Computed values

orthorhombic W2MoSi6 (Fmmm, No. 69), (001) face, 20.4 Å film by SevenNet-0 (machine-learned potential) -> specific surface energy 1.30 J/m²